Calculated properties

According to rev-vdW-DF2//r2SCAN+rVV10, the reaction 1/2 O2(g) → O(surface) on H-passivated 4H-SiC(000-1), one H on each outermost C, after 2.0 O per nm² have been taken up (surface area of 0.98 nm² per cell) (remark: r2SCAN+rVV10 missed its lab check on metals; a rebuilt layer, which a real surface needn't reach; on the hexagonally stacked one of this polytype's two terraces) has an average reaction energy from zero to this coverage of -2.12 eV and an average reaction energy from 1.0 per nm² to this coverage of -2.35 eV.
At the rev-vdW-DF2//r2SCAN+rVV10 level, the reaction HF(g) → F(surface) + 1/2 H2(g) on F-adsorbed HfN(100) (θ = 2.5 F/nm², initially adsorbate-free surface) (surface area of 0.81 nm² per cell) (remark: not checked against measurements) shows an average reaction energy from zero to this coverage of -2.43 eV.
At the r2SCAN+rVV10 level, the reaction HCl(g) → HCl(surface, split or whole) on rearranged configuration of a-SiO2 with surface OH after HCl adsorption at 1.4 molecules/nm² (surface area of 1.45 nm² per cell) (remark: not checked against measurements; a rebuilt layer, which a real surface needn't reach; one patch of a glass that a learned potential made) shows an average reaction energy from 0.7 per nm² to this coverage of -0.70 eV.
At the RPBE//r2SCAN+rVV10 level, the reaction H(g) → H(surface) on H-covered Ru(10-10) at a coverage of 26.2 H atoms/nm², starting from the clean surface (surface area of 0.92 nm² per cell) (remark: r2SCAN+rVV10 missed its lab check; r2SCAN+rVV10's magnetism here may be an artefact) shows an average reaction energy from zero to this coverage of -2.44 eV.
At the rev-vdW-DF2//r2SCAN+rVV10 level, the reaction H2S(g) → S(surface) + H2(g) on S-adsorbed ZrN(100) (θ = 7.2 S/nm², initially adsorbate-free surface) (surface area of 0.84 nm² per cell) (remark: not checked against measurements; a rebuilt layer, which a real surface needn't reach; the slab may be too thin) shows an average reaction energy from zero to this coverage of -1.46 eV.
At the r2SCAN+rVV10 level, the reaction O(surface) + Cl2(g) → 2 Cl(surface) + 1/2 O2(g) on anatase TiO2(001), initially without adsorbates, modified by swapping 5.5 O per square nanometre for 2 Cl apiece (surface area of 1.28 nm² per cell) (remark: not checked against measurements; a rebuilt layer, which a real surface needn't reach; the starting surface has a lower form) shows an average reaction energy from zero to this coverage of -0.59 eV.
At the HSE06//r2SCAN+rVV10 level, the reaction H(surface) + HCl(g) → Cl(surface) + H2(g) on Cl-exchanged Ge(111):H (one H per top Ge atom) with 0.8 H per nm² converted to Cl (surface area of 1.25 nm² per cell) (remark: r2SCAN+rVV10 missed its lab check on metals) shows an average reaction energy from zero to this coverage of -0.55 eV.
At the HSE06//r2SCAN+rVV10 level, the reaction O(surface) + 1/2 S2(g) → S(surface) + 1/2 O2(g) on originally bare a-Al2O3 slab with 2.7 S atoms/nm² substituted on O sites (surface area of 1.11 nm² per cell) (remark: not checked against measurements; a rebuilt layer, which a real surface needn't reach; one patch of a glass that a learned potential made) shows an average reaction energy from zero to this coverage of 1.92 eV.
According to RPBE//r2SCAN+rVV10, the reaction 1/2 F2(g) → F(surface) on initially bare Si(111), with adatoms and rest atoms (2×2), after adsorbing 2.6 F per nm² (1.53 nm² cell) (remark: r2SCAN+rVV10 missed its lab check on metals; a rebuilt layer, which a real surface needn't reach) has an average reaction energy from zero to this coverage of -4.46 eV and an average reaction energy from 1.3 per nm² to this coverage of -4.56 eV.
At the RPBE//r2SCAN+rVV10 level, the reaction 1/2 H2(g) → H(surface) on MoS2 monolayer with an H adatom density of 8.6 nm⁻² (surface area of 1.40 nm² per cell) (remark: not checked against measurements; a rebuilt layer, which a real surface needn't reach; its electronic state is in doubt) shows an average reaction energy from zero to this coverage of 0.98 eV and an average reaction energy from 5.7 per nm² to this coverage of 0.73 eV.
At the rev-vdW-DF2//r2SCAN+rVV10 level, the reaction HF(g) → F(surface) + 1/2 H2(g) on F-covered Ag(111) at a coverage of 6.9 F atoms/nm², starting from the clean surface (surface area of 0.86 nm² per cell) (remark: r2SCAN+rVV10 missed its lab check) shows an average reaction energy from zero to this coverage of 0.32 eV.
At the RPA@PBEsol//r2SCAN+rVV10 level, the reaction O(surface) + 2 HF(g) → 2 F(surface) + H2O(g) on fluorinated monoclinic ZrO2(001), with 7.5 bridging F per nm², after replacing 2.8 O per nm² by 2 F each (surface area of 1.07 nm² per cell) (remark: not checked against measurements; a rebuilt layer, which a real surface needn't reach) shows an average reaction energy from zero to this coverage of -1.48 eV.
At the r2SCAN+rVV10 level, the reaction 1/2 Br2(g) → Br(surface) on Br-covered W(110) at a coverage of 1.2 Br atoms/nm², starting from the clean surface (surface area of 0.85 nm² per cell) (remark: this method missed its lab check) shows an average reaction energy from zero to this coverage of -2.90 eV.
According to r2SCAN+rVV10, the reaction O(surface) + 2 HBr(g) → 2 Br(surface) + H2O(g) on initially bare hexagonal La2O3(0001), after replacing 1.7 O per nm² by 2 Br each (1.20 nm² cell) (remark: not checked against measurements) has an average reaction energy from zero to this coverage of -2.85 eV and an average reaction energy from 0.8 per nm² to this coverage of -2.85 eV.
At the RPBE//r2SCAN+rVV10 level, the reaction Cl(g) → Cl(surface) on Cl-covered Ir(100) at a coverage of 20.4 Cl atoms/nm², starting from the clean surface (surface area of 1.18 nm² per cell) (remark: r2SCAN+rVV10 missed its lab check; a rebuilt layer, which a real surface needn't reach; r2SCAN+rVV10's magnetism here may be an artefact) shows an average reaction energy from zero to this coverage of -1.93 eV.
At the rev-vdW-DF2//r2SCAN+rVV10 level, the reaction N(g) → N(surface) on initially bare InP(110), after adsorbing 2.7 N per nm² (1.47 nm² cell) (remark: r2SCAN+rVV10 missed its lab check on metals; a rebuilt layer, which a real surface needn't reach) shows an average reaction energy from zero to this coverage of -5.05 eV.